- a-InGaZnO4, Ga atom (bonded to 4 O; 3.90 Å from the defect) at an O vacancy holding one H (charge +1; as H on metal; the missing O was bonded to 1 In and 2 Zn; nearest metals Zn at 2.0 Å, In at 2.1 Å, Zn at 2.3 Å, Ga at 2.8 Å and Ga at 3.0 Å): LAK on r2SCAN geometries (remark: such values missed their lab check; a learned potential made the glass) quadrupole coupling C_Q of ⁷¹Ga 11.1 MHz